Crystal, Space group, System, Theory, Remark, Result
monoclinic hafnium(IV) oxide, -, "H–S complex (Hᵢ–S(O)), charge +3, on the O site with 3 Hf at 2.04 to 2.14 Å, atom: Hf with 6 O at 2.02 to 2.30 Å and 1 S at 2.50 Å, 2.3 Å from the defect", HSE06 ΔSCF on r²SCAN geometries, "such values missed their lab check, which had only other elements; the frozen core may make Hf's shifts 10 to 20% too large", change in hafnium 4f binding energy from its perfect-crystal value 0.67 eV
bare Rh(111), -, "band of the antisymmetric Ti-Cl stretch of Cl bonded to Rh and Ti (one mode per cell) at the reacting site before the step TiCl3* → TiCl2* + Cl* (earlier: TiCl4 dissociates at its bond to Cl), 1.0 nm² cell", r²SCAN+rVV10, -, mean internuclear distance r of the bonds taking part in the stretch 2.313 Å; Cartesian spring constant between the bonded atoms along the internuclear axis 7.8 eV/Å²
H₃O⁺-promoted acid hydrolysis of the Si-F bond of the halogen-etched Si model cluster Si(SiH₃)₃-F in water, -, "2 additional explicit water molecules, 1 M etchant, direct pathway without adduct formation", r²SCAN-D4/SMD//B3LYP-D4, "this method missed its lab check; probably too high, as the hydronium must stay beside the bond", free energy of the pre-reaction complex with respect to the isolated reactants at 25 °C 32.6 kJ mol⁻¹; activation free energy with respect to the isolated reactants at 25 °C (Si–F scission with Si–O formation and H transfer) 81.8 kJ mol⁻¹; ΔG(separated reactants → product complex) at 25 °C 62.8 kJ mol⁻¹
reactant complex of the gas-phase ligand exchange CoCp2 + Al(CH3)3 → Co(CH3)Cp + Al(CH3)2Cp, -, multiplicity = 2, PW6B95-D3(BJ)//ωB97X-D3(BJ), not checked against measurements, ΔH_298 with respect to the isolated reactants -40.0 kJ mol⁻¹
"HCl-treated Si(111) (starting termination of one H per top Si, uptake of 3.5 HCl per nm²)", -, "recoil ejection of Cl from the surface, 1.15 nm² slab at 0 K, outermost Cl launched along the outward normal, 1 bond to substrate Si", HSE06 on r²SCAN geometries, the same calculation in r2SCAN missed its lab check on differences between elements' cohesive energies, energy required to fully detach neutral Cl without re-optimisation of any atomic positions 4.38 eV
NiI adsorbed on Al-terminated NiAl(100), -, -, rev-vdW-DF2, -, minimum adsorbate–surface Ni–Al distance 2.36 Å; shortest bond from adsorbate Ni to surface Ni 2.75 Å; minimum adsorbate–surface I–Al distance 2.77 Å; Ni–I bond length in the adsorbate 2.51 Å
gas-phase dissociative electron attachment e⁻ + Ti(NMe2)3(O2CH) → Ti(NMe2)2(O2CH)⁻ + NMe2, -, -, r²SCAN-D4//ωB97X-D3(BJ), not checked against measurements; a ground state's spin is unsure, minimum energy thermochemically required for the reaction at 0 K 2.92 eV
cubic RhAl (rhodium aluminide), Pm-3m, Ni-on-Al substitution, PBEsol on r²SCAN geometries, not checked against measurements, "Ni impurity formation energy, referenced to bulk Ni and bulk Al 1.70 eV"
CH₃N(CH₂)CH₃* dissociating to CH₃N(CH₂)CH₂* + H* on Al/Cu-terminated θ-CuAl₂(101), -, -, rev-vdW-DF2, this method missed its lab check, "forward barrier Ea,fwd, referenced to the adsorbed reactant 1.11 eV"
the aqueous cleavage of the Si-O bond of SiF3-OSi(OH)3 (a cluster model of SiO2) by HF, -, "1 further explicit water, etchant at 1 mol/L, associative path", PBE0-D3(BJ)/SMD//B3LYP-D4, this method missed its lab check, "free energy of the pre-reaction complex with respect to the isolated reactants at 25 °C 21.3 kJ mol⁻¹; Gibbs free energy of the first transition state (Si-F bond formation and H transfer) relative to the separated reactants at 25 °C 33.8 kJ mol⁻¹; Gibbs free energy of the first intermediate (adduct) relative to the separated reactants at 25 °C 23.4 kJ mol⁻¹; G_rel of the 2nd TS (H transfer, 25 °C, reference: reactants at infinite separation) 28.9 kJ mol⁻¹; ΔG(separated reactants → product complex) at 25 °C 31.5 kJ mol⁻¹"
Ta diffusion along the (21-31) twin boundary in hcp Ru, -, -, r²SCAN, this method missed its lab check; may depend on the cell's width, "change in diffusion activation energy from bulk to boundary (direction of lowest activation energy) -1.80 eV; activation energy in the easiest direction minus the bulk value, plus the segregation energy -2.38 eV"
"thermal ALD of Cu on Cu(111) from Cu(P(CH3)3)(acac), then chd", -, "doses: 10 Pa for 2 s then 100 Pa for 10 s, with 5 s purges, acac: acetylacetonate, chd: 1,3-cyclohexadiene", a mean-field microkinetic model on optB88-vdW//rev-vdW-DF2 (worse than guessing on published processes), "this model missed its lab check; the model has no sink for the precursor's carbon, so any that stays limits growth; unlimited, CVD-like growth from an endless supply of gas, with solid C favoured", net Cu atom uptake per ALD cycle at 400 °C 130 atoms/nm²